Calculated properties

According to DFT (PBEsol), Ba2Ta2O7 (space group Imma) (on the lattice of Ba2Bi2O7) has a calculated smallest direct gap of 3.047 eV.